Calculated properties

| Crystal | Case | Method | Remark | Result |
|---|---|---|---|---|
| O-doped zinc-blende Al₀.₆₇Sc₀.₃₃N with 6.25% anion substitution and compensating cation vacancies on 2.08% of cation sites | fully relaxed, single Al₃₁Sc₁₆N₄₅O₃ SQS | r2SCAN+rVV10 | - | effective coordination number of O 2.8; mean bond length of O 1.839 Å |
| Ti-doped monoclinic Hf₀.₅Zr₀.₅O₂ (P21/c) with 6.25% of cation sites substituted | in-plane cell vectors of the polar phase's (111) plane scaled by -1% biaxial strain, own orientation of lowest energy, one special quasi-random Hf₁₅Zr₁₅Ti₂O₆₄ cell | r2SCAN+rVV10 | the monoclinic phase is strongly distorted | effective coordination number of O 3.2; mean bond length of O 2.109 Å |
| polar orthorhombic (Pca21) Hf₀.₂₅Zr₀.₇₅O₂ with Sr on 3.12% of the cation sites and compensating vacancies on 1.56% of the O sites | fully relaxed, single Zr₂₄Hf₇SrO₆₃ SQS | r2SCAN+rVV10 | - | effective coordination number of O 3.4; mean bond length of O 2.141 Å |
| antipolar orthorhombic (Pbca) HfO2 with Y on 12.5% of the cation sites and Nb on 12.5% of the cation sites | stress-free, one quasi-random Hf24Y4Nb4O64 cell | r2SCAN+rVV10 | - | effective coordination number of O 3.4; mean bond length of O 2.129 Å |
| Pbcn-phase Hf₀.₅Zr₀.₅O₂ with Si substituting 18.8% of the cations | fully relaxed, single Hf₁₃Zr₁₃Si₆O₆₄ SQS | r2SCAN+rVV10 | - | effective coordination number of O 2.6; mean bond length of O 1.995 Å |
| Mg,O-codoped wurtzite AlN with 2.08% of the cation sites occupied by Mg and 2.08% of the anion sites by O | fully relaxed, single Al₄₇MgN₄₇O SQS | r2SCAN+rVV10 | - | effective coordination number of O 3.8; mean bond length of O 1.922 Å |
| polar orthorhombic HfO₂ (space group Pca2_1) with 6.25% of the cations replaced by La and 6.25% by Nb | fully relaxed, single Hf₂₈La₂Nb₂O₆₄ SQS | r2SCAN+rVV10 | - | effective coordination number of O 3.3; mean bond length of O 2.130 Å |
| Gd- and F-doped o-Hf₀.₅Zr₀.₅O₂ (Pca2₁), Gd on 3.12% of cation sites and F on 1.56% of anion sites | fully relaxed, single Zr₁₆Hf₁₅GdO₆₃F SQS | r2SCAN+rVV10 | - | effective coordination number of O 3.4; mean bond length of O 2.141 Å; effective coordination number of F 3.0; mean bond length of F 2.207 Å |